| crystal | space group | system | functional | remark | result |
|---|---|---|---|---|---|
| methylated amorphous SiO2 (a model of SiOCH), with 2.8 Si-CH3 and 1.4 OH per nm² | - | inhibitor layer of ethanol (bound by EtOH → C2H5O* + H*, opening a bond of the surface), 1.45 nm² cell | r2SCAN+rVV10 | this method missed its lab check on layers' densities and losses; one patch of a glass that a learned potential made; sensitive to the site; the slab may have a lower form; this layer may not form | incremental reaction energy per molecule from 0 to 0.7 molecules per nm² -1.29 eV; incremental reaction energy per molecule from 0.7 to 1.4 molecules per nm² -0.99 eV; incremental reaction energy per molecule from 1.4 to 2.1 molecules per nm² -0.55 eV; incremental reaction energy per molecule from 2.1 to 2.8 molecules per nm² -0.58 eV; incremental reaction energy per molecule from 2.8 to 3.4 molecules per nm² -0.72 eV; incremental reaction energy per molecule from 3.4 to 4.1 molecules per nm² -0.39 eV |
| a free-standing (001) film of 6 cation layers cut from polar orthorhombic (Pca21) HfO2 | - | polar axis c, 1×2 cell, with 3 × (OH⁻ added on the positive face and H⁺ added on the negative face) per 52 Å² cell | r2SCAN+rVV10 | not checked against measurements; includes the effect of the field from its faces' net charge; rough, as the bare film leaves this phase | energy of reaction of the pristine film with H₂O, per charge pair formed on its faces (negative if exothermic) -1.822 eV |
| carbon (C) | Fd3̄m, no. 227 | Ni interstitial | G0W0 from r2SCAN + r2SCAN relaxation energies | a lower state may be missing; less sure for a partly filled d or f shell; the host's gap may be too narrow; not converged with the cell's size; not checked against measurements | transition level ε(+1/0) measured from the VBM 0.79 eV |
| isolated neutral Ru–W atom pair | - | lowest electronic state found, head-on collision, by centre-of-mass energy | scalar-relativistic MP2 | not checked against measurements; lacks spin-orbit coupling, which matters here; far from CCSD(T), as second order isn't enough | r_min at 1 eV 1.567 Å; r_min at 3 eV 1.541 Å; r_min at 10 eV 1.472 Å; r_min at 30 eV 1.344 Å |